According to HSE06, an N vacancy with added F near the interface of SiO2 on the polar faces of GaN (1.3 Å into the GaN from interface 1, the Ga face, (0001), of GaN against SiO2) (remark: one site in one model; the defect moves or rebonds away from this site; includes a wider rearrangement of the stack; its rebonding leaves an atom further out short of a bond; not checked against measurements) has an energy released on binding a free F atom, with the defect in charge state +2 both before and after of 4.49 eV. According to rev-vdW-DF2, the band of the O-H stretch of OH bonded to Hf and Si (2 modes per cell) at the reacting site after the step O-H* + HfCl4 → O-HfCl3* + HCl on fully OH-passivated Si(111) (one group on each first-layer atom) (1.2 nm² per periodic cell) (remark: an idealized termination; the product may have lower forms) has an ω_harm (intensity-weighted mean) of 3549 cm⁻¹.